orthorhombic Y2Sc3In4 [Pnma]
functional: r2SCAN
electron occupation of the 4d subshell per yttrium atom: 1.9
DOS-weighted average of E − E_F over occupied Y 4d states: -1.48 eV
electron occupation of the 3d subshell per scandium atom: 1.7
DOS-weighted average of E − E_F over occupied Sc 3d states: -1.13 eV
electron occupation of the 5s subshell per indium atom: 1.2
DOS-weighted average of E − E_F over occupied In 5s states: -5.57 eV

orthorhombic Hf3Ni2Ir [Cmmm]
functional: r2SCAN
σ_abs/V for a small spherical nanoparticle in water at λ = 400–700 nm: 16 μm²/μm³
σ_abs/V for a small spherical nanoparticle in water at λ = 700–1350 nm: 6.5 μm²/μm³

tetragonal TaPt5Cu2 [I4/mmm]
functional: r2SCAN
Fermi-level DOS projected onto Ta 5d orbitals (per eV per Ta atom): 0.34
Fermi-level DOS projected onto Pt 5d orbitals (per eV per Pt atom): 0.32
Fermi-level DOS projected onto Cu 3d orbitals (per eV per Cu atom): 0.17

hexagonal LaBr3 [P63/m]
functional: r2SCAN+rVV10
conduction-band effective mass parallel to the ab plane: 28 m_0